Q: What does rev-vdW-DF2 give for interstitial P in the subsurface of Si-terminated NbSi2(10-12) (1.0 P atoms/nm², most stable site up to 2.15 Å deep) (remark: this method missed its lab check on pure metals; a host atom moved far off its site; metastable, as a structure with a displaced host atom lies over 1 eV lower)?
A: The ΔE_abs for PH3(g) → P(abs) + 3/2 H2(g) (negative if exothermic) is 2.07 eV and the energy relative to the P adatom is 3.55 eV.